DFT results

compound; case; theory; remark; result
α-cristobalite SiO2(101) with 4.9 single silanols per nm²; "etch step (*O)SiF3 + HBr(g) → *OH + SiBrF3(g) (HBr breaking the last Si-O back bond; once the site has reacted with 2 HF), 1.63 nm² cell"; r2SCAN+rVV10; a proton is already shared or passed in the adsorbed state; zero-point contribution to the adsorption energy of the reactant 0.07 eV
clean Ge(100)-p(2×2) with buckled dimers; reaction AlMe2(OiPr) → AlMe(OiPr)* + Me* (dissociative adsorption), 1.28 nm² cell; r2SCAN+rVV10; -; "ZPE contribution to the adsorption energy of the precursor state before reaction 0.01 eV; zero-point correction to ΔE_rxn, from the separated reactants to the product 0.05 eV"
Si(100)-(2×1) bearing one H and one OH per dimer, with the OH groups lined up along one side of the row; etch step (*Si)2(*SiH)Si(OH) + HBr(g) → (*Si)2(*SiH)SiBr + H2O(g) (HBr replacing OH), 1.18 nm² cell; r2SCAN+rVV10; "a proton is already shared or passed in the adsorbed state; the surface is metastable, as it has a lower form"; zero-point energy contribution to the adsorption energy prior to reaction 0.09 eV